Relaxed structures from a DFT study of B on N's site next to C on N's site in BN (P63/mmc); at the measured lattice

They can include metastable forms, forms that only their symmetry keeps from distorting, and reference structures, such as a clean host or a free molecule. Many lattices were held, and may come from another functional. Learned potentials proposed many of the starting structures, and made any amorphous part.

A supercell with the defect (85 B, 1 C and 82 N atoms, charge +1), relaxed in r2SCAN:
168
Lattice="-8.764 6.5056 -6.661 -8.764 6.5056 6.661 8.764 6.5056 -6.661" pbc="T T T"
B -1.438 12.493 -11.868
B 0.117 12.068 -11.84
N -1.455 13.902 -11.807
N -1.249 12.291 -8.35
B -6.259 9.401 -8.331
B -3.756 9.4 -8.337
B -1.252 9.399 -8.33
B 1.254 9.398 -8.3
B 3.759 9.399 -8.298
N -5.007 10.123 -8.335
N -2.503 10.123 -8.345
N 0.002 10.123 -8.322
N 2.506 10.122 -8.284
B -5.007 11.569 -8.337
B -2.503 11.568 -8.347
B 0.001 11.568 -8.314
N -6.258 12.292 -8.327
N -3.754 12.291 -8.347
B -6.258 13.737 -8.323
B -3.755 13.737 -8.339
B -1.251 13.737 -8.344
N -5.006 14.46 -8.325
N -2.502 14.46 -8.346
B -5.005 15.905 -8.32
N -6.258 16.629 -8.312
N 6.192 5.165 -5.108
B -8.939 8.004 -5.06
N -3.662 5.024 -4.98
N -1.217 5.062 -5.019
N 1.25 5.095 -4.997
N 3.723 5.123 -5.001
B -2.448 5.78 -5.01
B 0.009 5.809 -5.004
B 2.476 5.84 -4.99
B 4.933 5.876 -5.041
C -7.751 6.974 -5.028
N -5.008 7.177 -4.958
N -2.503 7.224 -5.004
N -0.016 7.254 -4.996
N 2.457 7.285 -4.981
N 4.909 7.32 -5.021
B -6.281 7.847 -5
B -3.756 7.934 -4.997
B -1.263 7.965 -5.001
B 1.216 7.999 -4.984
B 3.678 8.037 -4.985
B 6.102 8.101 -5.049
N -6.319 9.306 -5.006
N -8.829 9.423 -5.007
N -3.781 9.37 -5.01
N -1.269 9.406 -5
N 1.226 9.443 -4.981
N 3.71 9.483 -4.972
B -7.551 10.099 -5.002
B -5.045 10.064 -5.008
B -2.522 10.108 -5.009
B -0.022 10.147 -4.992
B -10.072 10.193 -4.996
B 2.467 10.19 -4.975
N -5.028 11.516 -5.009
N -2.51 11.547 -5.013
N -10.032 11.634 -4.988
N -7.528 11.552 -4.996
N -0.006 11.589 -4.996
B -3.762 12.245 -5.015
B -8.766 12.32 -4.991
B -6.265 12.26 -4.999
B -1.257 12.289 -5.009
N -6.241 13.71 -4.988
N -3.732 13.688 -5.019
N -1.236 13.73 -5.014
N -8.745 13.782 -4.987
B -4.967 14.4 -4.997
B -2.481 14.431 -5.018
B -9.976 14.55 -4.99
B -7.475 14.455 -4.971
N -4.925 15.838 -4.961
N -9.94 16.043 -5.003
B -8.637 16.683 -4.975
B -4.867 5.74 -4.865
N -7.438 15.92 -4.926
B -6.135 16.543 -4.848
N -6.034 4.948 -4.664
B -7.176 5.653 -4.712
B -2.502 2.895 -1.663
B 0.001 2.896 -1.669
N -1.25 3.618 -1.66
N 1.253 3.618 -1.663
B -1.25 5.064 -1.653
B 1.254 5.064 -1.663
N 0.002 5.787 -1.654
B 0.002 7.232 -1.654
N -8.762 7.953 -1.681
N -6.259 7.954 -1.652
N 1.254 7.955 -1.651
B -11.266 9.4 -1.675
B -8.763 9.401 -1.677
B -6.259 9.401 -1.664
B -3.756 9.4 -1.66
B -1.251 9.4 -1.659
B 1.255 9.399 -1.657
N -12.518 10.123 -1.662
N -10.014 10.123 -1.678
N -7.511 10.123 -1.677
N -5.007 10.123 -1.668
N -2.503 10.124 -1.664
N 0.002 10.123 -1.655
B -15.021 11.568 -1.668
B -12.518 11.568 -1.661
B -10.014 11.569 -1.671
B -7.511 11.569 -1.672
B -5.008 11.569 -1.673
B -2.505 11.568 -1.677
B 0.002 11.568 -1.68
N -13.771 12.291 -1.656
N -11.266 12.291 -1.665
N -8.763 12.292 -1.672
N -6.259 12.292 -1.671
N -3.755 12.292 -1.678
N -1.251 12.292 -1.674
B -13.77 13.736 -1.666
B -11.267 13.736 -1.667
B -8.763 13.737 -1.664
B -6.259 13.736 -1.659
B -3.755 13.737 -1.675
B -1.252 13.74 -1.682
N -15.023 14.459 -1.664
N -12.519 14.46 -1.667
N -10.015 14.46 -1.67
N -7.511 14.46 -1.656
N -5.007 14.46 -1.659
N -2.503 14.461 -1.681
N -3.754 3.618 -1.643
B -6.256 5.061 -1.613
B -3.753 5.063 -1.629
N -7.509 5.785 -1.635
N -5.006 5.786 -1.616
N -2.502 5.787 -1.642
B -7.511 7.231 -1.649
B -5.006 7.232 -1.632
B -2.502 7.232 -1.645
N -3.755 7.955 -1.646
N -1.25 7.955 -1.65
N -11.22 9.371 1.646
B -9.983 10.121 1.645
B -2.484 10.224 1.618
N -2.583 3.015 1.672
B -3.817 3.73 1.689
N -6.271 5.127 1.684
N -3.774 5.166 1.69
B -7.522 5.827 1.672
B -5.023 5.869 1.685
B -2.508 5.875 1.68
N -7.502 7.269 1.665
N -4.996 7.31 1.677
N -2.476 7.33 1.674
B -8.753 7.97 1.654
B -6.254 8.009 1.668
B -3.739 8.036 1.671
N -8.74 9.413 1.651
N -6.245 9.45 1.662
N -3.725 9.484 1.653
B -12.449 10.082 1.68
B -7.5 10.157 1.659
B -5.002 10.186 1.656
N -7.51 5.785 4.98
B -7.511 7.231 4.983
N -8.763 7.954 4.99
